DFT results

At the DFT-HSE06 level, an antimony-for-selenium substitution in La2OSe2 [#72] (1 out of 12) shows a calculated largest gap near EF of 0.849 eV, a calculated E_LUMO − E_HOMO of 0.849 eV, a M_tot per cell of 1 μB and a maximum atom-resolved spin moment of 0.402 μB.
According to DFT-PBEsol, KNaPdS2 [#36] has an isotropic shear modulus μ (Hill approximation) of 19.07 GPa, a VRH Young's modulus of 49.13 GPa, a Hill-averaged Poisson ratio of 0.288, an isotropic aggregate VP of 4.260 km/s and a polycrystalline shear wave velocity of 2.325 km/s.
According to DFT-r2SCAN, a neutral vacancy on the oxygen sublattice (next to 2 Sn and 1 Zr) in HfO8Sn2Zr [#6] (24 atoms/cell) has an average displacement of first-nearest-neighbor atoms away from the defect site of -0.047 Å and a largest atomic shift in the host crystal of 0.280 Å.
According to DFT (LDA), Sr2CaPd3Sb4 [P-4m2] has a mean density of states in a window of roughly ±0.4 eV centred on EF of 0.434 states/eV per atom.
At the DFT-HSE06 level, a (1 1 0) slab of BaCa2Mg [#99] (5.8 Å slab) (remark: doubtful) shows a mean density of states in a window of roughly ±0.2 eV centred on EF of 0.933 states/eV per atom.
At the DFT-HSE06 level, an iodine-for-sulfur substitution (next to 3 Ge) in Ge6S3SnTe4 [#8] (1 out of 6) shows a calculated largest gap near EF of 0.257 eV and a calculated E_LUMO − E_HOMO of 0.000 eV.
According to LDA (VWN), a palladium-for-niobium substitution in NbRh3 [#221] (25% Pd-doped) has a mean density of states in a window of roughly ±0.4 eV centred on EF of 0.999 states/eV per atom.
According to DFT (LDA), a (1 0 0) slab of Pd3Se2 [#63] (3.6 Å slab) has a mean density of states in a window of roughly ±0.2 eV centred on EF of 0.432 states/eV per atom.
At the r2SCAN+D3(BJ) level, an arsenic-for-tantalum substitution (14-fold site) in SeTa2 [#129] (1 out of 16) shows a mean density of states in a window of roughly ±0.4 eV centred on EF of 0.537 states/eV per atom.
According to DFT-r2SCAN, a neutral O vacancy (site 5 of 8) in TiGeO4 [Cm] (36-atom cell, from the pure elements) has an energy of formation of 5.24 eV.
At the DFT-r2SCAN level, AsCa3P2 [#189] shows an a of 7.724 Å and a c of 5.781 Å.
At the SevenNet-l3i5 (machine-learned potential) level, a (1 0 0) slab of Hf4Rh3Zn [#139] (4.6 Å slab) shows a surface energy per unit area of 1.03 J/m².
According to r2SCAN+D3(BJ), BaBi2O4 [#12] has an average spacing between neighboring layers of 9.821 Å.
According to DFT-r2SCAN, CoMo2NiTi4 [#139] has a mean density of states in a window of roughly ±0.4 eV centred on EF of 0.892 states/eV per atom and an enthalpy of mixing ΔH_mix from the P4/mmm end members Ti2MoNi and Ti2MoCo of 26.19 meV per atom.
According to DFT-HSE06, a (11-20) slab of Al4IrNi2Rh [#166] (8.3 Å slab) (remark: doubtful: it includes the strain energy of another functional's geometry) has a surface energy per unit area of 1.60 J/m².
At the r2SCAN+rVV10 level, SrCaAl4Po8 [P422] shows an average electron effective mass of 0.23 m_0.
At the DFT-r2SCAN level, a selenium-for-gallium substitution (site 2 of 2) in α′-gallium(III) sulfide [#9] (8.33% Se-doped) shows an a of 11.31 Å, a b lattice parameter of 6.565 Å, a c of 7.100 Å, a ⟨d⟩ from the doped site to its 4 NNs of 2.575 Å and a change in cell volume per atom of 3.423 %.
At the DFT-HSE06 level, sodium orthothioborate [#15] shows a calculated largest gap near EF of 3.635 eV and a calculated E_LUMO − E_HOMO of 3.635 eV.
According to DFT-HSE06, Cl6Cs2LiRh [#164] has an a of 7.313 Å and a c of 6.134 Å.
At the HSEsol level, a (0 1 0) slab of InScSe3Zn [#11] (7.8 Å slab) shows a calculated minimum direct band gap of 2.054 eV.
According to DFT-PBEsol, a (1 0 0) slab of zinc oxide [#62] (19.8 Å slab) has an EA of 5.11 eV. In experiments on ZnO (wurtzite, P63mc), the electron affinity is 4.35 eV.
According to DFT-r2SCAN, Ni2Pd4SnSr2 [#5] has a ρ_calc of 8.100 g cm⁻³, an average nearest-neighbor distance of 2.676 Å, an a of 10.10 Å, a b lattice parameter of 5.685 Å, a c of 6.239 Å and a lattice parameter β (conventional cell) of 106.6 deg.
At the DFT-PBEsol level, BaSn2Te3 [#15] shows a polycrystalline shear wave velocity of 1.466 km/s and an elastic Debye temperature θD of 149.2 K.
At the DFT-r2SCAN level, a (10-10) slab of Co2CuNi2 [#164] (8.5 Å slab) shows a workfunction of 4.31 eV.
According to revTPSS, Ge6SiSn [#8] has a mean density of states in a window of roughly ±0.4 eV centred on EF of 0.055 states/eV per atom.
According to TASK, a neutral scandium-on-aluminum antisite defect in Al2GaN5Sc2 [#166] (40 atoms/cell) has a calculated largest gap near EF of 1.929 eV and a calculated E_LUMO − E_HOMO of 1.929 eV.
At the DFT-HSE06 level, cinnabar (mercury sulfide) [#154] shows a calculated largest gap near EF of 2.255 eV and a calculated E_LUMO − E_HOMO of 2.255 eV. In experiments on it, the band gap is 2.0 eV (α (cinnabar, hexagonal)).
According to DFT-HSE06, a (1 0 0) slab of Fe5Rh [#12] (17.2 Å slab) (remark: doubtful: it includes the strain energy of another functional's geometry) has a surface energy per unit area of 2.01 J/m².
At the DFT-PBEsol level, CdZnSiO4 [P2/m] shows an a of 5.181 Å, a b lattice parameter of 2.831 Å, a c of 9.554 Å, a ρ_calc of 6.398 g cm⁻³, an average nearest-neighbor distance of 1.896 Å and a lattice parameter β (conventional cell) of 91.71 deg.
At the DFT-HSE06 level, gallium tantalate [#30] shows a V/N of 10.6 A^3/atom.
At the HSE06+D3 level, a two-dimensional structure of I4TiZr [#8] (2-layer slab) shows a cleavage energy of 0.20 J/m².
At the DFT-HSE06 level, a neutral vacancy on the copper sublattice (next to 4 Ag, 6 Cu and 2 Ni) in AgCu6Ni [#6] (32-atom cell, μi = μi(pure element)) (remark: doubtful: it includes the strain energy of another functional's geometry) shows an energy of formation of 0.72 eV.